Computed values

* KFeAlH₆ in P312: r2SCAN meta-GGA energy above hull 0.0 meV/atom, cohesive energy 2.79 eV/atom, density 2.28 g/cm³
* La6Ge2Te3S in C2/m: r²SCAN+rVV10 permittivity at 633 nm (ε1) 5.2, permittivity at 633 nm (ε2) 6.6
* Ba₂AgZn₃Ge₄ in P4̄m2: r2SCAN meta-GGA energy of formation -0.40 eV per atom
* RbY₂InSe₄ in P6̄m2: HSE06 hybrid DFT calculated least direct gap 2.86 eV, calculated band gap with spin-orbit coupling 1.91 eV